At the HSE06 level, neutral V$_\text{Te}$ in La$_8$Bi$_4$SbTe$_3$ (space group R-3m) (cell size N$_{atoms}$ = 32) shows a DOS within ~0.4 eV of E$_F$ of 0.371 states/eV per atom.
At the PBEsol level, Au$_8$Cu (space group I4/mmm) shows a calculated band gap E$_g$ of 0.00 eV.
According to r2SCAN, Ba$_\text{Rb}$ in Rb$_2$ZrBr$_6$ (space group I4/m) (1 of 8 replaced) has a net magnetic moment of the simulation cell (spin only) of 1 Bohr magnetons and a maximum spin magnetic moment on a single atom of 0.180 Bohr magnetons.
According to r2SCAN+SOC, Ir$_\text{Pt}$ (6-fold site) in Y$_6$Pt$_{13}$Ga$_4$ (space group Im-3m) (1 of 26 replaced) has a DOS within ~0.4 eV of E$_F$ of 0.301 states/eV per atom.
According to vdW-DF3-opt1, TaW2Mo (space group Immm) has a DOS within ~0.2 eV of E$_F$ of 0.416 states/eV per atom and an average Fermi velocity of 7.596 10⁵ m/s.
At the HSEsol level, Cs$_2$SnPbSe$_6$ (space group P1) (remark: doubtful) shows an electron effective mass m* of 0.59 m_e.
According to BEEF-vdW, Ta$_\text{Zr}$ (14-fold site) in kappa-phase Zr$_9$Mo$_4$O$_3$ (1 of 18 replaced) has a substitution energy of 0.74 eV.
At the HSE06 level, a PtAg$_2$Cu$_4$(11-20) slab (space group R3m) (film 4.1 angstroms in thickness) shows a workfunction of 4.39 eV.
At the TASK level, a sheet of RhGaSe3 (space group P21/m) (1 layer) shows an electron affinity (EA) of 4.47 eV.
At the HSE06 level, Ir$_5$Rh$_4$ (space group Immm) shows a DOS within ~0.2 eV of E$_F$ of 0.797 states/eV per atom.
At the r2SCAN+rVV10 level, Ti$_2$MoPd (space group P4/mmm) shows a DOS within ~0.4 eV of E$_F$ of 0.691 states/eV per atom.
At the PBEsol level, Fe$_\text{Mo}$ in TaMoN (space group P4/nmm) (1 of 8 replaced) shows a length of lattice vector a of 3.050 Å, a cell length c of 7.710 Å, an average nearest-neighbor distance at the doped site of 1.960 Å and a relative change in mean atomic volume of -1.498 %.
At the PBEsol+D3 level, TeOSe (space group P2$_1$/m) shows a calculated band gap E$_g$ of 1.31 eV.
According to TM, CuAuSn (space group F-43m) (remark: doubtful: it includes the strain energy of another functional's geometry) has a formation energy of -0.04 eV per atom.
According to r2SCAN+rVV10, CaZrP$_2$O$_8$ (space group C2/m) has an average volume per atom of 12.9 Å³/atom.
At the PBEsol level, Sb$_\text{Ge}$ in Sc$_2$V$_2$GeSi (space group P4mm) (1 of 4 replaced) shows a DOS within ~0.4 eV of E$_F$ of 0.849 states/eV per atom, a spin polarization near the Fermi level of -0.26 %, a net magnetic moment of the simulation cell (spin only) of 1.416 Bohr magnetons and a maximum spin magnetic moment on a single atom of 0.088 Bohr magnetons.